Calculated properties

Q: What does r2SCAN give for nickel (non-spin-polarized) (remark: doubtful)?
A: The electronic density of states near the Fermi level (within about 0.4 eV) is 2.052 states/eV per atom.

Task: estimate the PBE result for CrHf2N3 (C2/m) (ordered variant in Immm).
Answer: electronic density of states near the Fermi level (within about 0.4 eV) 0.321 states/eV per atom, electron spin polarization in an energy window around E_F -16.11 % and maximum local spin moment 2.247 μB

Task: estimate the LAK result for SnZr2HfTe8 (Cm).
Answer: electronic density of states near the Fermi level (within about 0.4 eV) 0.291 states/eV per atom

Task: estimate the LDA result for VNb4Se8 (P63/mmc).
Answer: electronic density of states near the Fermi level (within about 0.4 eV) 0.450 states/eV per atom, electron spin polarization in an energy window around E_F 31.49 % and maximum local spin moment 1.681 μB

Q: What does rSCAN give for NiTi3Si4 (Pmc21)?
A: The electronic density of states near the Fermi level (within about 0.4 eV) is 0.502 states/eV per atom.

Task: estimate the PBEsol result for Pd7Pt7Li2 (C2) (ε_biax = +1% in the (001) plane).
Answer: electronic density of states near the Fermi level (within about 0.4 eV) 1.040 states/eV per atom, strain-induced change in total energy 3.139 meV/atom and average in-plane stress (tensile positive) 3.604 GPa

Q: What does rev-vdW-DF2 give for Fe2Ti2Ba2As4O (I4/mmm) (+3.6% (001) biaxial strain, out-of-plane dimension fixed) (remark: doubtful)?
A: The electronic density of states near the Fermi level (within about 0.4 eV) is 0.755 states/eV per atom.

Q: What does LDA give for ordered Sn0.75Si0.75Ge0.5C (P3m1)?
A: The electronic density of states near the Fermi level (within about 0.4 eV) is 0.294 states/eV per atom.

Task: estimate the rSCAN result for WAlN2 (P-6m2) (cell parameters taken from VWN2).
Answer: electronic density of states near the Fermi level (within about 0.4 eV) 0.338 states/eV per atom

Task: estimate the PBEsol result for Ru3WO8 (Pmmm).
Answer: electronic density of states near the Fermi level (within about 0.4 eV) 0.737 states/eV per atom

Task: estimate the LDA result for Ga4B2N3P3 (P3m1) (external pressure of 6 GPa).
Answer: electronic density of states near the Fermi level (within about 0.4 eV) 0.141 states/eV per atom

Q: What does optB86b-vdW give for TaNb2WC2 (P3m1) (P3m1 order with 40% unlike pairs)?
A: The electronic density of states near the Fermi level (within about 0.4 eV) is 0.369 states/eV per atom.

Q: What does PBE give for Al2Mo (I41/amd) (ε_biax = -1% in the (001) plane)?
A: The electronic density of states near the Fermi level (within about 0.4 eV) is 0.775 states/eV per atom, the strain-induced change in total energy is 1.200 meV/atom and the average in-plane stress (tensile positive) is -1.379 GPa.

Task: estimate the PBEsol result for VHfO4 (P21).
Answer: electronic density of states near the Fermi level (within about 0.4 eV) 0.412 states/eV per atom, electron spin polarization in an energy window around E_F 96.76 % and maximum local spin moment 0.985 μB

Task: estimate the PBEsol result for Ru5Ni3Ge4 (Pmm2).
Answer: electronic density of states near the Fermi level (within about 0.4 eV) 0.910 states/eV per atom

Task: estimate the GFN1-xTB (tight binding) result for Ti4MgO8 (R-3m) (ε_biax = +1% in the (0001) plane).
Answer: electronic density of states near the Fermi level (within about 0.4 eV) 0.644 states/eV per atom, strain-induced change in total energy 1.453 meV/atom and average in-plane stress (tensile positive) 2.296 GPa

Q: What does PBE give for HfTi6N7 (C2/m) (-2.4% uniaxial strain along [001])?
A: The electronic density of states near the Fermi level (within about 0.4 eV) is 0.408 states/eV per atom, the strain-induced change in total energy is 7.292 meV/atom and the uniaxial tensile stress (negative in compression) is -9.442 GPa.

Task: estimate the PBEsol result for Zr3Hf4N7 (R-3m) (uniaxially strained by -1% along [0001]).
Answer: electronic density of states near the Fermi level (within about 0.4 eV) 0.298 states/eV per atom, strain-induced change in total energy 1.264 meV/atom and uniaxial tensile stress (negative in compression) -3.422 GPa

Q: What does LDA give for Pt2SSe3 (P21/m) (-1.5% uniaxial strain along [001], other dimensions held)?
A: The electronic density of states near the Fermi level (within about 0.4 eV) is 0.236 states/eV per atom.

Task: estimate the PBE result for In6N5As (Cm).
Answer: electronic density of states near the Fermi level (within about 0.4 eV) 0.070 states/eV per atom

Q: What does r2SCAN give for Ti4Zr3N7 (Immm)?
A: The electronic density of states near the Fermi level (within about 0.4 eV) is 0.386 states/eV per atom.

Task: estimate the PBEsol result for AlHf6C7 (R-3m) (remark: doubtful).
Answer: electronic density of states near the Fermi level (within about 0.4 eV) 0.285 states/eV per atom

Task: estimate the PBE+rVV10L result for PtCoFe2 (Pmm2) (ε_biax = +1.6% in the (001) plane).
Answer: electronic density of states near the Fermi level (within about 0.4 eV) 0.727 states/eV per atom, electron spin polarization in an energy window around E_F -54.12 % and maximum local spin moment 2.878 μB

Task: estimate the PBE result for m-Ni4B3 (+2% (100) biaxial strain, out-of-plane dimension fixed).
Answer: electronic density of states near the Fermi level (within about 0.4 eV) 0.461 states/eV per atom, strain-induced change in total energy 9.160 meV/atom and average in-plane stress (tensile positive) 8.313 GPa